Calculated properties

Compound  Space group  Case  Functional  Spin density integrated over the atom's Voronoi cell [electrons]
4H-silicon carbide  -  phosphorus-vacancy pair (PSi–VSi), 4H polytype, charge 0, spin 3/2, on the hexagonal site of Si and the quasi-cubic site of Si, about Cs symmetry, nucleus: Si with 4 C at 1.83 to 1.92 Å, 4.92 Å from the atom with the most spin, mean of 2 alike  r2SCAN on HSE06 geometries  0.005
diamond cubic Si  Fd-3m  interstitial vanadium (V, which isn't a vacancy), charge +2, spin 3/2, about Td symmetry, nucleus: Si with 4 Si at 2.35 to 2.36 Å, 5.96 Å from the atom with the most spin, mean of 12 alike  DD-PBE0 on HSE06 geometries  0.004